Calculated properties

compound  case  functional  remark  result
interstitial C at the coincidence interface of Al3Sc(111) with Ti-terminated TiN(111)  one solute atom per 0.87 nm², matched at 1:4 surface cells, rotated by 0°, TiN strained by -3.4% and -3.4%  DFT-PBEsol  the same calculation in r2SCAN missed its lab check; an idealized interface, with no sites tried inside the TiN; the conductor would break within itself first  solute-induced change in the work of separation per solute atom in the Rice-Wang model, solute on the TiN side after fracture (negative = embrittling) -0.12 eV
amorphous InGaZnO₄ cooled from the melt at 270 K/ps  O atom (bonded to 2 In, 1 Ga and 1 Zn; 2.88 Å from the defect) at an O vacancy holding one H (charge -1; as H on metal; the missing O was bonded to 2 In and 2 Zn; nearest metals Zn at 1.8 Å, In at 2.1 Å, Zn at 2.1 Å, In at 2.4 Å and Ga at 3.3 Å)  HSE06 on r2SCAN geometries  such values missed their lab check; a learned potential made the glass; it may ionize in a larger cell; metals trap two of the electrons, and in HSE06 such forms are almost never as stable as charge +1  ¹⁷O NMR quadrupolar coupling parameter C_Q -2.57 MHz
the aqueous cleavage of the Si-O bond of Si(OH)2-O in the ring Si(OH)2O(Si(OH)2O)2 (a cluster model of strained SiO2) by acid hydrolysis with H3O⁺  3 further explicit waters, etchant at 1 mol/L, associative path  ωB97M-V/SMD//B3LYP-D4  this method missed its lab check; probably too high, as the hydronium must stay beside the bond  ΔE_el(separated reactants → reactant complex) -57.3 kJ/mol; electronic energy of the first transition state (Si-O bond formation) relative to the separated reactants -8.0 kJ/mol; electronic energy of adduct IM1 with respect to the separated reactants -24.1 kJ/mol; electronic energy of the hydrogen-transfer transition state (TS2) referenced to the infinitely separated reactants 7.5 kJ/mol; electronic energy of the adduct intermediate IM2 with respect to the separated reactants 5.2 kJ/mol; ΔE_el(TS3, Si–O cleavage + H transfer) vs. separated reactants 11.9 kJ/mol
acid hydrolysis of the Si–O bond in the SiO₂ cluster model SiF₃-OSi(OH)₂F by aqueous H₃O⁺  3 further explicit waters, etchant at 1 mol/L, associative path  ωB97M-V/SMD//B3LYP-D4  this method missed its lab check; probably too high, as the hydronium must stay beside the bond  ΔE_el(separated reactants → reactant complex) -44.5 kJ/mol; ΔE_el(separated reactants → TS1, Si–O formation + H transfer) -23.7 kJ/mol; electronic energy of adduct IM1 with respect to the separated reactants -44.7 kJ/mol; TS2 electronic energy (2 × H transfer, vs. free reactants) -12.3 kJ/mol; electronic energy of the adduct intermediate IM2 with respect to the separated reactants -32.6 kJ/mol; electronic energy of TS3 (H transfer) relative to the separated reactants -8.7 kJ/mol